Simulation summary

r2SCAN predicts that trisodium phosphate (Na3PO4) in P-42_1c has a cell volume per atom of 12.0 Å³ per atom.